Calculated properties

| Formula | Space group | Case | Functional | Remark | Result |
|---|---|---|---|---|---|
| CsCaBr3 | P63/mmc | neutral Br vacancy, 30-atom cell | PBEsol | - | net μ_spin per cell 1 μB; max. atomic spin moment m_s 0.069 μB |
| triclinic SnSiGe2 | P1, triclinic | neutral germanium-on-silicon antisite (site 3 of 3), 24-atom cell | PBE0 | - | theoretical largest E_g near the Fermi energy 0.948 eV; theoretical HOMO-LUMO energy gap ΔE_HL 0.948 eV |
| trigonal WSeTe | P-3m1, trigonal | - | LDA | doubtful: it includes the strain energy of another functional's geometry | ΔH_f -0.28 eV per atom |
| monoclinic Bi4AsTeSe3Br | Cm, monoclinic | - | PBE+D3(BJ) | - | cell volume per atom 29.5 A^3/atom |